{"compound": "InGa(BO3)2", "space_group": "P312", "method": "r2SCAN+rVV10", "calculated minimum vertical gap between the valence and conduction bands [eV]": 4.39}
{"compound": "Cs3CaSnCl7", "space_group": "I4mm", "method": "HSE06", "calculated minimum vertical gap between the valence and conduction bands [eV]": 1.98}
{"compound": "Zn3Te2Br2", "space_group": "Cm", "method": "r2SCAN+rVV10", "mean atomic volume [Å³/atom]": 29.2}
{"compound": "CsPt2AuS4", "space_group": "Cmmm", "method": "r2SCAN+rVV10", "net magnetic moment μ [μB/atom]": 0.00}
{"compound": "10-µm-thick zinc-blende BN drift layer with a doping concentration of 2×10¹⁵ cm⁻³", "method": "PBE bands corrected to HSE06 with PBE electron-phonon scattering, in energy-diffusion and device equations", "reverse breakdown voltage [V]": 3570}
{"compound": "trinickel boride", "space_group": "I-4", "system": "(110) face", "method": "RPBE", "RPBE ΔE_ads(*C) [eV]": 2.25, "RPBE ΔE_ads(*O) [eV]": -0.11, "RPBE adsorption energy of C relative to that of O [eV]": 2.36}
{"compound": "UBi", "space_group": "Pm-3m", "experimental value": "UBi (Fm-3m): formation enthalpy = -73.6 kJ/mol (298 K)", "method": "r2SCAN+rVV10", "ΔE_f [eV/atom]": -0.25}
{"compound": "WSiO5", "space_group": "Cc", "method": "r2SCAN+rVV10", "ρ_calc [g/cm3]": 5.62, "energy above the lowest-energy combination of other phases [meV/atom]": 43, "atomisation energy per atom [eV/atom]": 6.52}
{"compound": "KH3F4", "space_group": "R-3c", "system": "(11-20) face", "method": "r2SCAN+rVV10", "surface energy γ [J m⁻²]": 0.31}
{"compound": "Tl2BiCu3Se4", "space_group": "P-1", "method": "r2SCAN+rVV10", "ΔE_f [eV/atom]": -0.32}
{"compound": "TiNb4Ge3", "space_group": "I4/mcm", "method": "r²SCAN", "net magnetic moment μ [μB/atom]": 0.00}
{"compound": "MgPd2Sn", "space_group": "P6_3/mmc", "method": "r²SCAN", "ΔE_f [eV/atom]": -0.58}
{"compound": "wurtzite BeTe", "space_group": "P63mc", "method": "HSE06", "mean atomic volume [Å³/atom]": 22.3}
{"compound": "LiPr2Ni2", "space_group": "P4/mbm", "method": "r²SCAN", "mean atomic volume [Å³/atom]": 21.8}
{"compound": "YCuIn", "space_group": "P-62m", "system": "(11-21) surface", "method": "PET-MAD, on structures that it relaxed and DFT didn't", "remark": "on the YCu side of (11−21), with the saddle 0.39 eV below the gas", "N2 dissociation barrier starting from the gas-phase molecule, with energies and relaxed structures from a machine-learned interatomic potential [eV]": 0.00}
{"compound": "Na3ScV2O8", "space_group": "C2/m", "method": "r²SCAN", "ρ_calc [g/cm3]": 3.12, "energy above the lowest-energy combination of other phases [meV/atom]": 1, "atomisation energy per atom [eV/atom]": 5.54}